Calculated properties

Calculations on a surface O atom (bonded to H and 2 In; donating an H bond to O; 0.6 Å below the adsorbate-free surface's top heavy atom) beside reacted SiMe3Cl (split into C3H9Si (on O) and Cl (on In)) on hydroxylated cubic bixbyite In2O3(111) (3.4 bridging OH/nm²) (adsorbed at a surface density of 0.56 × 10¹⁴ per cm²) with HSE06 ΔSCF on r2SCAN+rVV10 geometries (remark: its lab check passed, but had no case like this; other products may be lower) yield a core-level O 1s binding energy (from the vacuum level of the adsorbate-free surface, calibrated to one measured line) of 534.88 eV and a core-level O 1s binding-energy shift (relative to the substrate's own line) of 1.05 eV.